Formula & Symmetry & Case & Functional & Result \\
\hline
ThCoGa$_4$ & Cmcm & under uniaxial strain of -4.5% in the [001] direction, other dimensions fixed & PET-OMat-S (machine-learned potential) & total energy per atom referenced to zero strain 19.35 meV/atom; uniaxial normal stress (compression negative) -7.968 GPa \\
NaY$_2$ScS$_4$ & C2/m & ε_[010] = -3%, uniaxial & GGA-PBE & total energy per atom referenced to zero strain 6.329 meV/atom; uniaxial normal stress (compression negative) -3.264 GPa \\
altaite (PbTe) & - & +1% biaxial (001) strain at constant perpendicular cell length & GGA-PBE & total energy per atom referenced to zero strain 2.288 meV/atom; average in-plane stress (tensile positive) 1.045 GPa \\
wurtzite MgO & P63mc & +2.4% uniaxial strain along [0001] & rigid-ion Morse (force field) & total energy per atom referenced to zero strain 1.013 meV/atom; uniaxial normal stress (compression negative) 1.290 GPa \\
MnCoNi$_6$ & P4/mmm & (001) in-plane biaxial strain of -0.8% & MEAM (force field) & total energy per atom referenced to zero strain 1.076 meV/atom; average in-plane stress (tensile positive) -1.931 GPa \\
ScInO3 & R32 & -4.5% biaxial strain in the (0001) plane, other dimensions held & MACE-MPA-0 (machine-learned potential) & total energy per atom referenced to zero strain 71.07 meV/atom; average in-plane stress (tensile positive) -22.09 GPa \\
BiSbI$_6$ & - & 2D slab, uniaxially strained by -2% along a shortest lattice vector & GGA-PBE & total energy per atom referenced to zero strain 0.895 meV/atom; σ$_{2D}$ (uniaxial, tensile positive) -0.211 N/m \\
CeHf3Si4 & Pm & +1% uniaxial strain along [100] & GGA-PBEsol & total energy per atom referenced to zero strain 1.196 meV/atom; uniaxial normal stress (compression negative) 2.151 GPa \\
HfZrTi2O8 & P-4m2 & -2.4% biaxial strain in the (110) plane, other dimensions held & PET-OMAD-S (machine-learned potential) & total energy per atom referenced to zero strain 18.63 meV/atom; average in-plane stress (tensile positive) -10.21 GPa \\
Ge$_3$Si & C2/m & (001) in-plane biaxial strain of -2% & GGA-PBE & total energy per atom referenced to zero strain 8.487 meV/atom; average in-plane stress (tensile positive) -3.014 GPa \\
MgZnO2 & P3m1 & +1.5% biaxial strain in the (0001) plane & PET-MAD-S 1.6 (machine-learned potential) & total energy per atom referenced to zero strain 4.590 meV/atom; average in-plane stress (tensile positive) 3.958 GPa \\
K3NaS2O8 & P-3m1 & +2.4% biaxial strain in the (10-10) plane, other dimensions held & PET-OMAD-S (machine-learned potential) & total energy per atom referenced to zero strain 3.817 meV/atom; average in-plane stress (tensile positive) 1.615 GPa \\